DFT results

| Crystal | Symmetry | Method | Result |
|---|---|---|---|
| Sn3InNi4La2 | P-4m2, no. 115 | r2SCAN | ħω_p 4.01 eV; square root of the mean-square Fermi velocity 4.16 ×10⁵ m/s; product of resistivity and mean free path 14.0 ×10⁻¹⁶ Ω m²; minimum plasma frequency 3.18 eV; plasma frequency along the direction where it is highest 4.36 eV; best-axis ρλ 11.6 ×10⁻¹⁶ Ω m² |
| Sc4Co2Rh | R-3m | r2SCAN | mean Bader atomic volume of scandium 12.1 Å^3; mean Bader atomic volume of cobalt 25.5 Å^3; mean Bader atomic volume of rhodium 23.4 Å^3 |
| V2K3Cl9 | P63/mmc, no. 194 | r²SCAN+U+rVV10 | μ_0M_s 0.13 T |
| Au2AgIrBa6 | R3, no. 146 | r2SCAN | bulk elastic modulus 20 GPa |
| Ba8As5F | I-4 | r²SCAN+rVV10 | avg. Bader charge (Ba) 1.27 e; avg. Bader charge (As) -1.85 e; avg. Bader charge (F) -0.91 e |
| PuCu2Ba2Se5 | C2/m, no. 12 | r²SCAN+rVV10 | formation energy per atom -1.58 eV atom⁻¹ |
| In3ZnCa2 | Pmm2, no. 25 | r2SCAN | DOS at E_F 0.38 per eV per atom |
| PdMnS2 | R-3m, no. 166 | r2SCAN | magnetic moment 0.00 μ_B/atom |
| TlCaVBr6 | C2/c | r²SCAN+U+rVV10 | electric field gradient V_zz at Tl -1.46 ×10²¹ V/m²; Tl quadrupolar asymmetry parameter η_Q 0.33; electric field gradient V_zz at Ca 0.81 ×10²¹ V/m²; Ca quadrupolar asymmetry parameter η_Q 0.36; Ca quadrupolar coupling constant C_Q (absolute value) 0.794 MHz; highest ν_NQR(Ca) 0.168 MHz |
| RhIr2Zn8 | Immm | r2SCAN | absorptive part of the interband relative permittivity at 3 eV 11; absorptive part of the interband relative permittivity at 5 eV 9.6 |
| Ba3Zn2As2P2 | C2/m | r²SCAN+rVV10 | C46 6.9 GPa |
| Zn5Sc4La | P4/mmm, no. 123 | r2SCAN | V/N 19.8 Å^3/atom |
| BaAg2AsTe4 | I222 | r²SCAN+rVV10 | position of the reflectivity dip 490 nm; reflectivity at the dip 28 % |
| Sn4BiTe3 | I4/mmm, no. 139 | r²SCAN+rVV10 | electronic density of states N(E_F) with SO coupling 0.47 per eV per atom |
| BaCaTaN3 | Cmcm | r2SCAN | r²SCAN energy gap without spin-orbit interaction 2.36 eV |
| Sc2ZrZn6 | P6/mmm | r2SCAN | C11 204 GPa; C12 49.0 GPa; C13 56.9 GPa; C33 132 GPa; C44 64.0 GPa |
| InCuY2 | Fm-3m, no. 225 | r2SCAN | absorptive part of the interband relative permittivity at 0.5 eV 38; absorptive part of the interband relative permittivity at 0.75 eV 46; absorptive part of the interband relative permittivity at 1 eV 18; absorptive part of the interband relative permittivity at 1.25 eV 21; absorptive part of the interband relative permittivity at 1.5 eV 20; absorptive part of the interband relative permittivity at 2 eV 15 |
| PdCuBiS3 | P212121, no. 19 | r2SCAN | mean Bader atomic volume of bismuth 23.9 Å^3; mean Bader atomic volume of copper 13.3 Å^3; mean Bader atomic volume of palladium 18.1 Å^3; mean Bader atomic volume of sulfur 22.4 Å^3 |
| Mn(NH3)2F2 | C2/m | r²SCAN+U+rVV10 | electric field gradient V_zz at Mn -5.09 ×10²¹ V/m²; Mn quadrupolar asymmetry parameter η_Q 0.88; Mn quadrupolar coupling constant C_Q (absolute value) 40.6 MHz; highest ν_NQR(Mn) 11.0 MHz; electric field gradient V_zz at N -6.08 ×10²¹ V/m²; N quadrupolar asymmetry parameter η_Q 0.15 |
| FeZr3 | C2/m, no. 12 | r2SCAN | Zr 4d partial density of states at the Fermi level per eV per Zr atom 0.89; Fe 3d partial density of states at the Fermi level per eV per Fe atom 0.57 |
| NaLiRuO3 | C2/m | r2SCAN | m_e* (3° from [10−1]) 9.3 m0; m_e* (2° from [101]) 25 m0 |
| MgP4O11 | P21/c | r2SCAN | bulk elastic modulus 46 GPa |
| AuGeP2 | I-42d, no. 122 | r2SCAN | maximum ρλ over the transport axes 18.2 ×10⁻¹⁶ Ω m² |
| PaPt3 | P63/mmc | r2SCAN | absorptive part of the interband relative permittivity at 0.5 eV 12; absorptive part of the interband relative permittivity at 0.75 eV 15; absorptive part of the interband relative permittivity at 1 eV 15; absorptive part of the interband relative permittivity at 1.25 eV 22; absorptive part of the interband relative permittivity at 1.5 eV 27; absorptive part of the interband relative permittivity at 2 eV 19 |